First-principles data

We ran rev-vdW-DF2 on Ti(CH$_3$)Cl$_3$ on the CH$_3$-modified Al$_3$Ti(110) slab (aluminum termination, initial CH$_3$ surface density 7.1 per nm²) (lateral cell area: 1.4 nm²) (remark: an adsorbed state may be short-lived; the layer has a lower arrangement that the search missed; the search may have missed a lower arrangement of the layer; the layer is metastable) and found that its length of the Ti–C bond in the adsorbed state is 2.04 Å, its length of the C–H bond in the adsorbed state is 1.10 Å and its length of the Ti–Cl bond in the adsorbed state is 2.19 Å.